[ωB97M-V//r2SCAN+rVV10] MgCl₂(101̄4) surface, reaction Mg* + 2 Cl* + 2 H2O(g) → Mg vacancy + Mg(OH)2(g) + 2 HCl(g) at a top Mg atom (originally bonded to 5 Cl), surface area of 1.56 nm² per cell (remark: r2SCAN+rVV10 missed its lab check on which materials etch): overall ΔE per removed atom = 5.13 eV
[r²SCAN] amorphous Ga-Zn-O with Ga:Zn = 1:5, O atom (neighbours Zn at 1.87 Å (which has 4 O), Ga at 1.87 Å (3 O), Zn at 1.91 Å (4 O); 2.42 Å from the defect) at an O vacancy (charge 0; the missing O was bonded to 1 Ga and 3 Zn; nearest metals Ga at 1.5 Å, Zn at 1.6 Å, Zn at 2.7 Å, Zn at 2.8 Å and Zn at 3.1 Å) (remark: not checked against measurements; a learned potential made the glass; with the core hole its sign may differ): O 1s BE shift (initial state only) vs. mean O BE of the defect-free film = -0.28 eV, initial-state ΔBE(O 1s) vs. the same atom without the defect = -0.56 eV
[r²SCAN] In-Ga-Zn oxide (amorphous, 3:2:1 metal atomic ratio), 11 non-hydroxyl O atoms (those within 4 Å of the defect) at interstitial H (charge +1; as a hydroxyl; nearest metals Ga at 2.4 Å, In at 2.5 Å, In at 2.8 Å, In at 2.9 Å and In at 3.0 Å) (remark: not checked against measurements; a learned potential made the glass; without the cell's charged background, about 0.2 eV higher per unit of positive charge): initial-state ⟨E_B(defect) − E_B(no defect)⟩ for the O 1s level of the same atoms = 0.16 eV
[r2SCAN with HSE06 band edges] ordered inverse spinel Zn₂SnO₄ (P4₁22, tetragonal), substitutional palladium impurity at the tin site, Δμ_i = 0 for all elements, relative to the elemental phases (remark: not checked against measurements): E_form (E_F at midgap) = 3.87 eV, defect charge state q (E_F at midgap) = 0.00 e
[DD-PBE0 on HSE06 geometries] InP (indium phosphide), substitutional silicon impurity at the indium site adjacent to hydrogen at an interstitial site, charge +1, spin 1/2, about C3v symmetry, nucleus: P with 1 H at 1.58 Å and 3 In at 2.55 Å, with the most spin (remark: this charge is never the stable one): Voronoi spin population of the atom = 0.287 electrons
[LC-ωPBE-D3(BJ)/SMD//B3LYP-D4] Si-Si bond cleavage in Si(SiH₃)F₂-SiH₃ (a cluster model of silicon) by OH⁻ in aqueous solution, no extra explicit H2O, [etchant] = 1 M, associative mechanism (remark: this method missed its lab check; in ωB97M-V/SMD it lies below a neighboring minimum, so is no barrier from that side; with so few waters the separated reactants lie too high, so the etchant seems too reactive): free energy of the H-transfer transition state TS3 relative to the isolated reactants at 25 °C = -74.9 kJ/mol
[HSE06+rVV10 on r2SCAN+rVV10 geometries] single Sc atom on unsupported 1H-phase WS₂ monolayer with a pore left by removing one W and its full shell of six S (remark: the same calculation in r2SCAN+rVV10 missed its lab check; the empty opening is metastable): binding energy at the most stable site, relative to the free atom (positive = bound) = 7.52 eV, relative energy of the permeation transition state (reference: isolated atom) = -7.49 eV, ΔE at the most stable site, relative to an adatom on the defect-free sheet = -6.09 eV, energy of the penetration transition state referenced to the adatom on the pristine sheet = -6.06 eV
[DD-PBE0 on HSE06 geometries] cubic diamond (C), substitutional arsenic adjacent to substitutional nitrogen, charge +1, spin 1/2, about Cs symmetry, nucleus: As with 1 N at 1.71 Å and 3 C at 1.77 to 1.78 Å, part of the defect, 2.71 Å from the atom with the most spin: eQV_zz/h at the ⁷⁵As nucleus = 110 MHz, Voronoi spin population of the atom = 0.005 electrons